Calculated properties

We ran r2SCAN ΔSCF on an N atom (bonded to 1 N at 1.34 Å and 3 Ti at 1.95 to 2.03 Å; 2.7 Å from the defect's centre; in the electrode's outer plane) at interstitial O (2.3 Å into the electrode from the electrode's outer plane) in a stack of TiN(001)–amorphous HfO2–TiN(001) junction with O added at an areal density of 5.2 nm⁻² (remark: atoms' shifts narrowly missed their lab check; one small model of the interface; the stack has a lower, rebuilt form; includes a wider rearrangement of the stack) and found that its core-level N 1s binding-energy shift (relative to the same atom without the defect) is 1.00 eV.
When an O atom (bonded to 1 Ga and 2 Zn; to 1 In, 1 Ga and 2 Zn without the defect; 3.56 Å from the defect) at an O vacancy holding one H (charge -1; as H on metal; the missing O was bonded to 2 In, 1 Ga and 1 Zn; nearest metals Zn at 1.7 Å, Ga at 1.7 Å, In at 2.0 Å, In at 2.3 Å and Zn at 3.2 Å) in amorphous InGaZnO4 cooled from the melt at 3 K/ps is calculated with r2SCAN meta-GGA (remark: such values missed their lab check; a learned potential made the glass; it may ionize in a larger cell; metals trap two of the electrons, and in HSE06 such forms are almost never as stable as charge +1), the quadrupole coupling C_Q of ¹⁷O is 3.84 MHz and the field-gradient asymmetry η is 0.72.